| Formula | Symmetry | Theory | Result |
|---|---|---|---|
| As2O4Sr | C2 | r²SCAN+rVV10 | switching barrier upper bound 51.8 meV/atom; polar well depth upper bound 51.8 meV/atom; ideal switching field upper bound 16.4 MV/cm; non-polar reference's energy above the crystal 51.8 meV/atom |
| AsCuO4Tl2 | P2_1 | DFT (r2SCAN) | switching barrier upper bound 50.7 meV/atom; polar well depth upper bound 33.2 meV/atom; non-polar reference's energy above the crystal 33.5 meV/atom |
| β-B4CaO7 | - | DFT (r2SCAN) | switching barrier upper bound 196 meV/atom; polar well depth upper bound 114 meV/atom; ideal switching field upper bound 92.7 MV/cm; non-polar reference's energy above the crystal 114 meV/atom |
| AgCrS2 | R3m | DFT (r2SCAN) | switching barrier upper bound 51.2 meV/atom |
| IO7VZn2 | Pc | DFT (r2SCAN) | switching barrier upper bound 284 meV/atom; polar well depth upper bound 284 meV/atom; ideal switching field upper bound 85.4 MV/cm; non-polar reference's energy above the crystal 284 meV/atom |
| F2IO2Rb | Pca2_1 | DFT (r2SCAN) | switching barrier upper bound 98.0 meV/atom; polar well depth upper bound 98.0 meV/atom; ideal switching field upper bound 38.1 MV/cm |
| Ag2Se3Si | Cmc2_1 | r²SCAN+rVV10 | switching barrier upper bound 137 meV/atom; polar well depth upper bound 137 meV/atom |
| FeCH3PO3·H2O | P21 | r²SCAN+rVV10 | switching barrier upper bound 79.5 meV/atom; polar well depth upper bound 51.0 meV/atom; non-polar reference's energy above the crystal 51.0 meV/atom |
| Li2SeO4·H2O | P2_1 | DFT (r2SCAN) | switching barrier upper bound 71.8 meV/atom; polar well depth upper bound 54.2 meV/atom; non-polar reference's energy above the crystal 64.6 meV/atom |
| orthorhombic MgSiN2 | Pna21 | DFT (r2SCAN) | switching barrier upper bound 267 meV/atom; polar well depth upper bound 267 meV/atom; ideal switching field upper bound 55.0 MV/cm |
| NaLi2AsO4 | Pmn21 | DFT (r2SCAN) | switching barrier upper bound 107 meV/atom; polar well depth upper bound 107 meV/atom; non-polar reference's energy above the crystal 107 meV/atom |
| Rb2O2H2SeCl4 | Cmc21 | DFT (r2SCAN) | switching barrier upper bound 139 meV/atom; polar well depth upper bound 139 meV/atom; ideal switching field upper bound 235 MV/cm |